Task: estimate the PBEsol on HSE06 geometries result for chromium incorporated on the gallium sublattice in zinc-blende GaAs (charge 0, spin 3/2, about C3v symmetry, nucleus: Ga with 4 As at 2.45 to 2.47 Å, 3.99 Å from the atom with the most spin, mean of 6 alike) (remark: the isotropic part lacks core polarization).
Answer: isotropic ⁶⁹Ga hyperfine coupling a 28.5 MHz and axial ⁶⁹Ga hyperfine coupling b (A∥ = a + 2b) -0.05 MHz

Task: estimate the HSE result for a complex of titanium incorporated on the aluminum sublattice and a hydrogen interstitial defect in 2H-AlN (net spin 1 μB at charge +1 and 0 μB at charge 0, in a metastable form at charge +1) (remark: one charge is never the lowest (negative U)).
Answer: mass-weighted displacement ΔQ between the charge states (+1/0) 1.28 amu^½ Å and largest displacement of an atom between the charge states (+1/0) 0.25 Å

Q: What does r²SCAN give for a complex of beryllium incorporated on the gallium sublattice and manganese incorporated on the gallium sublattice in wurtzite GaN (charge +1, Cs symmetry, local vibrational mode: the 3rd highest of 3 found about its light atoms, in a phonon gap) (remark: its lab check passed, but had no case like this)?
A: The harmonic wavenumber is 435 cm-1 and the harmonic wavenumber (¹⁵N in place of ¹⁴N at a nearby N) is 429 cm-1.

Q: What does r2SCAN+rVV10 give for the ZrN(100)-supported Mn_6 cluster (bare support) (unreacted with the surface) (remark: this method missed its lab check)?
A: The energy of the heaped or upright form less the flat-lying form is -0.08 eV.

Q: What does r2SCAN ΔSCF give for a complex of silicon incorporated on the hafnium sublattice and zirconium incorporated on the hafnium sublattice in monoclinic HfO2 (charge 0, atom: Si with 4 O at 1.64 to 1.73 Å, part of the defect) (remark: such values missed their lab check; the frozen core may make Si's shifts 10 to 20% too large)?
A: The core-level Si 2p binding-energy shift (relative to Si on Hf's site at charge 0) is -0.03 eV, the initial-state part of the Si 2p shift (relative to Si on Hf's site at charge 0) is -0.03 eV and the final-state (screening) part of the Si 2p shift (relative to Si on Hf's site at charge 0) is 0.00 eV.

Task: estimate the r2SCAN ΔSCF on r2SCAN+rVV10 geometries result for a Ti atom (in C4H13N2OTi; bonded to O and 2 N, and to 2 O of the surface) of the adsorbed product of the step O-Ti(NMe2)3* + H2O → O-Ti(NMe2)2(OH)* + HNMe2 (earlier: Ti(NMe2)4 binds at O-H and loses NMe2 as HNMe2) on hydroxyl-covered hexagonal La2O3(0001) bearing 10.0 OH groups per square nanometer (coverage 0.83 per nm²) (remark: not checked against measurements; one of several forms of this termination; the surface is metastable, as it has a lower form; the product may have lower forms; a little less sure, as it converged slowly; less sure for a transition metal in a compound).
Answer: core-level Ti 2p3/2 binding-energy shift (relative to Ti bonded to 4 N in gaseous Ti(NMe2)4) -0.67 eV and final-state (screening) part of the Ti 2p3/2 shift (relative to Ti bonded to 4 N in gaseous Ti(NMe2)4) -0.63 eV

Task: estimate the HSE result for molybdenum incorporated on the titanium sublattice in rutile TiO2 [P42/mnm] (charge -1, spin 3/2, about D2h symmetry, nucleus: Ti with 6 O at 1.92 to 2.00 Å, 3.56 Å from the atom with the most spin, mean of 4 alike).
Answer: net spin on the atom (in its Voronoi cell) 0.038 electrons, net s spin on the atom (in its PAW sphere) 0.001 electrons, net p spin on the atom (in its PAW sphere) 0.001 electrons and net d spin on the atom (in its PAW sphere) 0.038 electrons

Q: What does optB88-vdW//rev-vdW-DF2 give for CHD* on Pt(111) (chd: 1,3-cyclohexadiene) (remark: the same calculation in rev-vdW-DF2 missed its lab check)?
A: The adsorption energy (negative if bound) is -2.32 eV and the formation energy (against CH4(g) and H2(g)) is 4.19 eV.

Task: estimate the r2SCAN + T-matrix and Boltzmann transport result for boron incorporated on the oxygen sublattice in wurtzite ZnO [P63mc] (charge +3, B relaxed off the site, like an interstitial beside a vacancy, no free-carrier scattering, 1e20 defects/cm³) (remark: this method missed its lab check on dopants that give free carriers; the defect's scattering is probably a little low; the longest shear waves are probably too slow).
Answer: mean phonon-defect scattering rate from the force-constant change alone (0.5 THz) 0.42 ns⁻¹ and mean phonon-defect scattering rate from the force-constant change alone (1 THz) 5.7 ns⁻¹

Task: estimate the HSE result for Zn on Cd's site in Mg3CdTe4 [P-43m] (an ordered alloy).
Answer: only stable charge 0.00 e

Q: What does r²SCAN give for the V_Si–He complex in ZrSi2 [Cmcm] (the lowest of the inequivalent Si sites, He next to 4 Zr and 6 Si) (remark: rough, from a coarse k-mesh)?
A: The relaxation volume is -1.4 Å³.

Task: estimate the HSE result for a vacancy on the boron sublattice in h-BN (net spin 1 μB at charge 0 and 2 μB at charge -1) (remark: may be a broken-symmetry spin state; such values missed their lab check).
Answer: emission width at 0 K (electron capture at charge 0) 0.49 eV and emission width at 0 K (hole capture at charge -1) 0.49 eV

Task: estimate the PBEsol ΔSCF on r2SCAN+rVV10 geometries result for an N atom (in a molecule with no bond to the surface; bonded to 2 C and W; one of 2 alike) of intact adsorbed W(NtBu)2(NMe2)2 on hydroxylated α-Al2O3(0001), with 15.3 bridging OH per nm² (coverage 0.73 per nm²) (remark: not checked against measurements).
Answer: core-level N 1s binding-energy shift (relative to N bonded to 2 C and W in gaseous W(NtBu)2(NMe2)2) -0.73 eV

Task: estimate the LDA result for P42/nmc La:HfO2 (6.25% La on the cation sublattice, 1.56% compensating V_O on the O sublattice, dopants filling adjacent (010) cation planes in sequence, indexed in the polar-phase cell) (stress-free, Hf30La2O63 cell) (remark: the same calculation in r2SCAN+rVV10 missed its lab check; the tetragonal cell is distorted, and is tetragonal only on average).
Answer: energy relative to the polar Pca21 phase 19.4 meV per formula unit

Task: estimate the PBEsol on HSE06 geometries result for a Ga dangling bond (backed by three N) (charge -1; 0.2 Å into the Al0.25Ga0.75N from the interface at the metal face (0001) of Al0.25Ga0.75N; nearest its centre are Ga at 0.0 Å, N at 2.2 Å and N at 2.2 Å) in a stack of SiO2 on polar Al0.25Ga0.75N surfaces (remark: atoms' shifts narrowly missed their lab check; one small model of the interface).
Answer: initial-state Ga 2p binding-energy shift caused by the defect (mean over 2 atoms 3.2 Å from the defect's centre) -0.56 eV, initial-state Ga 2p binding-energy shift caused by the defect (mean over 2 atoms 3.3 Å from the defect's centre, the lower in value of 2 sorts there) -0.54 eV, initial-state Ga 2p binding-energy shift caused by the defect (one atom 3.3 Å from the defect's centre, the higher in value of 2 sorts there) -0.48 eV, initial-state O 1s binding-energy shift caused by the defect (one atom 3.3 Å from the defect's centre) -0.33 eV, initial-state Si 2p binding-energy shift caused by the defect (one atom 3.3 Å from the defect's centre) -0.36 eV and initial-state O 1s binding-energy shift caused by the defect (mean over 2 atoms 3.4 Å from the defect's centre) -0.42 eV

Task: estimate the PBEsol on HSE06 geometries result for a complex of boron incorporated on the silicon sublattice and phosphorus incorporated on the silicon sublattice in hafnon (HfSiO4) (charge -1, spin 1/2, about C1 symmetry, nucleus: B with 4 O at 1.50 to 1.51 Å, part of the defect, 3.79 Å from the atom with the most spin) (remark: this charge is never the stable one).
Answer: isotropic ¹¹B hyperfine coupling a -0.07 MHz, axial ¹¹B hyperfine coupling b (A∥ = a + 2b) 0.28 MHz, quadrupole coupling eQVzz/h of ¹¹B -0.20 MHz and net spin on the atom (in its Voronoi cell) 0.000 electrons

Task: estimate the r²SCAN result for Ge migration by the interstitial mechanism in zinc-blende GaP [F-43m] (path: the lowest for long-range travel, charge +2) (remark: a rival form or path lies close; not checked against measurements).
Answer: migration volume (positive if pressure raises the barrier) 3.8 Å³, slope of the migration barrier with tensile biaxial strain in the (001) plane (minimum over orientations) -32 meV/%, slope of the migration barrier with tensile biaxial strain in the (001) plane (maximum over orientations) -8 meV/%, slope of the migration barrier with tensile strain under uniaxial stress along [110] (minimum over orientations) -69 meV/% and slope of the migration barrier with tensile strain under uniaxial stress along [110] (maximum over orientations) 37 meV/%

Task: estimate the r2SCAN+rVV10 result for the band of the Si-H stretch of SiH bonded to three Rh (one mode per cell) at the reacting site after the step SiH2Cl* → SiH2* + Cl* (earlier: SiH2Cl2 dissociates at its bond to Cl) on adsorbate-free Rh(111) (1.0 nm² cell) (remark: such values missed their lab check in r2SCAN+rVV10; the product may have lower forms).
Answer: harmonic wavenumber 2160 cm-1, anharmonic wavenumber (Morse estimate) 2078 cm-1 and harmonic wavenumber with D in place of H 1557 cm-1

Task: estimate the r²SCAN result for an In atom (bonded to 6 O; to 5 O without the defect; 2.79 Å from the defect) at interstitial H (charge -1; as a hydroxyl; nearest metals Zn at 2.4 Å, In at 2.7 Å, In at 2.8 Å, In at 2.8 Å and Ga at 3.4 Å) in amorphous In-Ga-Zn oxide (In:Ga:Zn = 4:2:3) (remark: such values missed their lab check, which had only other elements; a learned potential made the glass; it may ionize in a larger cell; metals trap two of the electrons, and in HSE06 such forms are almost never as stable as charge +1; includes a lasting rearrangement of the glass).
Answer: quadrupole coupling C_Q of ¹¹⁵In -280 MHz and field-gradient asymmetry η 0.88

Task: estimate the r²SCAN result for an O atom (bonded to 2 In and 1 Zn; 3.62 Å from the defect) at an O vacancy (charge 0; the missing O was bonded to 1 In and 2 Zn; nearest metals Zn at 1.6 Å, Zn at 1.6 Å, In at 2.1 Å, Zn at 2.8 Å and In at 3.0 Å) in amorphous oxide with a metal composition of In:Ga:Zn = 1:1:2 (remark: such values missed their lab check; a learned potential made the glass).
Answer: quadrupole coupling C_Q of ¹⁷O 3.54 MHz and field-gradient asymmetry η 0.72

Q: What does B3LYP-D4/C-PCM give for HF2⁻-induced rupture of the Si–Si bond in the model SiGe cluster Si(OH)3-Si(SiH3)2GeH3 in water (3 further explicit waters, etchant at 1 mol/L, associative path) (remark: this method missed its lab check)?
A: The Gibbs energy rise at 25 °C (between the two points that set ωB97M-V's barrier) is 51.2 kJ/mol.

Q: What does PBEsol on HSE06 geometries give for substitutional beryllium in cubic diamond (C) (charge 0, spin 1, about Cs symmetry, nucleus: Be with 4 C at 1.61 to 1.74 Å, part of the defect, 1.74 Å from the atom with the most spin)?
A: The isotropic ⁹Be hyperfine coupling a is 0.45 MHz, the axial ⁹Be hyperfine coupling b (A∥ = a + 2b) is 1.44 MHz, the quadrupole coupling eQVzz/h of ⁹Be is -1.48 MHz and the net spin on the atom (in its Voronoi cell) is 0.199 electrons.

Q: What does r2SCAN+rVV10//rev-vdW-DF2 give for SiHCl3 adsorbed on Ni-terminated δ-Ni2Si(100) (axes b < a < c) precovered with 2.9 PF3 per nm² (1.05 nm² cell) (remark: the same calculation in rev-vdW-DF2 missed its lab check on clean surfaces; the layer rearranges into a higher form than its reference, and a lower one may exist; an adsorbed state may be short-lived; it may split as it lands)?
A: The adsorption energy (negative if bound) is -1.46 eV and the change in adsorption energy from the clean surface (positive if weaker) is 0.35 eV.

Task: estimate the LAK on r2SCAN geometries result for the Ia-3 phase of In2O3 in which selenium substitutes for 4.17% of the oxygen atoms (1.9×10²¹ dopants per cm³) (periodic array of neutral dopants, at the undoped r2SCAN lattice, no spin-orbit coupling) (remark: not checked against measurements).
Answer: shift on doping of the lowest level into which the valence band edge splits -0.134 eV, spectral weight of the lowest level into which the valence band edge splits 19 %, shift on doping of the second-lowest level into which the valence band edge splits -0.013 eV, spectral weight of the second-lowest level into which the valence band edge splits 61 %, shift on doping of the third-lowest level into which the valence band edge splits 0.684 eV and spectral weight of the third-lowest level into which the valence band edge splits 7 %